reaction Mo(N(CH3)2)4* → Mo(N(CH3)2)3* + N(CH3)2* on Mo(110) precovered with 3.4 N(CH3)2 per nm², surface cell area 1.75 nm² by optB88-vdW//rev-vdW-DF2 (remark: the same calculation in rev-vdW-DF2 missed its lab check on clean surfaces' barriers) → Ea from the adsorbed reactant 0.37 eV, transition-state energy relative to the gas-phase reactant -0.55 eV, transition-state energy relative to that on the clean surface, both referenced to the gas phase 3.39 eV